Formula & Space group & System & Functional & Remark & Result & lab value \\
\hline
Ge₂SiN₄ & Cc, no. 9 & neutral nitrogen vacancy (VN) (site 4 of 4), vs. pure elements, 28 atoms/cell & PBEsol & doubtful: the cell isn't fully relaxed & E_f 2.50 eV & - \\
YPdGe & F4̄3m, no. 216 & - & PBE & - & ΔE_f -0.77 eV/atom & - \\
In₄Ga₄Se₃STe₄ & - & two-dimensional structure & HSE06@PBE & doubtful & EA 3.62 eV & - \\
In2NP & P3m1 & - & r2SCAN & - & density of states N(E) averaged over approximately E_F ± 0.4 eV 0.100 states/eV per atom & - \\
Pt₂STeSe₂ & P3m1, no. 156 & - & r2SCAN+rVV10 & - & density of states N(E) averaged over approximately E_F ± 0.4 eV 0.267 states/eV per atom & - \\
CoB & Pnma & (001) surface, 5.8 Å film & PBEsol & - & WF 5.16 eV & - \\
Pb₃SiGe₂Cl₁₈ & R32, no. 155 & - & PBE+D3(BJ) & - & m_e* 1.97 m_e & - \\
columbium (Nb) & Im3̄m, no. 229 & (1 1 1) surface plane, film thickness 4.7 Å & PBEsol & - & density of states N(E) averaged over approximately E_F ± 0.2 eV 0.889 states/eV per atom & - \\
MoN & I4/mmm & (110) surface, 8.0 Å film & PBE & - & WF 3.83 eV & MoN (phase not stated): work function = 5.33 eV (capacitor top electrode material) \\
MgZnO₂ & R3̄m, no. 166 & neutral oxygen vacancy (VO), vs. pure elements, 28 atoms/cell & SevenNet-l3i5 (machine-learned potential) & - & E_f 5.11 eV & - \\
Ca₂Mg₄AsBi₃ & P3m1, no. 156 & - & PBEsol & - & C13 23.21 GPa; C33 67.16 GPa; C44 29.61 GPa; Voigt-Reuss-Hill Poisson ratio ν_VRH 0.240 & - \\
GeSiN₂O & Cm, no. 8 & - & MACE-MPA-0 (machine-learned potential) & - & average volume per atom 13.1 Å^3/atom & - \\